Calculated properties

Mg on the Si site at the (112)[1-10] symmetric tilt grain boundary in C11b WSi2, 1 solute atom per 0.82 nm² by PBEsol (remark: not checked against measurements; the solute relaxes over 1 Å off that site) => min E_seg vs. substitutional solute in bulk WSi2 (E_seg < 0: segregation favored) -0.63 eV
SiHMe3 adsorbed on Si(111), with one CH3 on each top Si atom, adsorbed without dissociation, 0.87/nm² by RPBE-D3//r2SCAN+rVV10 (remark: not checked against measurements) => adsorption energy E_ads (negative = exothermic) -0.28 eV
transition state of the gas-phase oxidative addition Ir(Me-amd)(CO) + H2 → IrH2(Me-amd)(CO), singlet path, step 2 of 2; Me-amd: N,N'-dimethylacetamidinate by ωB97X-D3(BJ) => imag. freq. (abs. value) 698 1/cm, Σq_Hirshfeld (atoms of reactant 1) -0.10 e
Si(001) with an overlayer of Si4O5N2, O atom (bonded to 2 Si at 1.60 to 1.61 Å with an angle of 142°; 3.5 Å from the defect's centre; 4.2 Å into the amorphous Si4O5N2 from the other interface) at an N dangling bond (backed by two Si) with O in place of the N (charge 0; 3.6 Å into the amorphous Si4O5N2 from the interface) in a stack by r2SCAN ΔSCF on HSE06 geometries (remark: atoms' shifts narrowly missed their lab check; one small model of the interface) => O 1s chemical shift from the average binding energy in the bulk-like region of the amorphous Si4O5N2 in the absence of the defect -0.20 eV
wurtzite GaN (P63mc), B(Ga)-Li(i), charge +1, Cs symmetry, local vibrational mode: the 2nd highest of 9 by r2SCAN (remark: may lie within the host's longitudinal optical band) => mode kinetic energy fraction on N at 1.79 Å from the defect's B 0.33, mode kinetic energy fraction on the defect Li 0.31, mode kinetic energy fraction on the defect B 0.08, mode kinetic energy fraction on N at 1.58 Å from the defect's B 0.07, vibration angle of the defect's Li atom with respect to the c-axis 66 °
aqueous complexation equilibrium Ag(C2H3N3)(H2O)2⁺ + C2H3N3 = Ag(C2H3N3)2⁺ + 2 H2O, ligand, in any protonation state: 1,2,4-triazole by r2SCAN-D4/SMD//B3LYP-D4 with 12 explicit outer waters (remark: the same calculation in ωB97M-V/SMD missed its lab check; the method's mean absolute error on like measurements is 2.9 log units) => log10 of the stability constant at 25 °C 4.2
c-In2O3, Mg(In)-V(In), 6-fold O-coordinated In site (mean distance 2.18 Å) and 6-fold O-coordinated In site (mean distance 2.19 Å), total magnetic moment 2 μB for q = 0 and 1 μB for q = -1 by HSE06 (remark: the carrier changes its orbital on the way; one vibration describes it poorly; from an extrapolated curve; such barriers missed their lab check, and real ones can be far lower) => Marcus electron-capture barrier, q = 0 0.05 eV
reaction Ru(dmbd)(CO)3* → Ru(CH3C(CH2)C(CH2)CH2)(CO)3* + H* on Al-terminated RuAl(100) precovered with 1.9 CH3CH(CH2)CH3 per nm², 1.61 nm² cell, dmbd: 2,3-dimethylbutadiene by harmonic transition-state theory on optB88-vdW//rev-vdW-DF2 (remark: the same calculation in rev-vdW-DF2 missed its lab check on clean surfaces' barriers; any barrier to entering the layer is left out; DFT didn't follow the whole path; may be too fast, as any rise to the separated fragments isn't counted) => common logarithm of the reaction probability per surface collision from the gas phase at 300 °C, layer blocking not included -3.9
cubic Y2O3 (Ia-3), Ni on Y's site, charge 0, spin 1/2, on the Y site with 6 O at a mean 2.28 Å, about Ci symmetry, nucleus: Ni with 4 O at 2.00 Å, part of the defect and with the most spin by r2SCAN on HSE06 geometries (remark: transition-metal guests' couplings missed their lab check; the orbital term is left out, and may be large) => axial nickel-61 hyperfine coupling constant b (convention A∥ = a + 2b) -57.3 MHz
gas-phase dissociative ionization e⁻ + BMe2Ph → BMe2⁺ + Ph + 2 e⁻ by CCSD(T)//ωB97X-D3(BJ) (remark: not checked against measurements) => thermochemical threshold at 0 K 11.08 eV
β-phase Si3N4(0001) with F and NH densities of 6.0 and 6.0 per nm², O atom (bonded to C and Al; accepting an H bond from N) of intact adsorbed AlMe2(OiPr), at a coverage of 0.67/nm² by r2SCAN+rVV10 (remark: at best metastable, as a reacted form is lower) => interatomic distance between bonded O and C atoms 1.42 angstrom, interatomic distance between bonded O and Al atoms 1.74 angstrom, H···A hydrogen-bond length (accepted from N) 1.91 angstrom, vertical position with respect to the top non-H surface atom prior to adsorption 1.5 angstrom
beta-Ga2O3, Ta(Ga) center, charge +1, spin 1/2, on the Ga site with 6 O at a mean 2.00 Å, about Cs symmetry, nucleus: O with 4 Ga at 1.87 to 2.09 Å, 3.66 Å from the atom with the most spin, mean of 2 alike by HSE06 (remark: sensitive to the k-mesh) => p contribution to the site's PAW-sphere spin magnetisation 0.003 electrons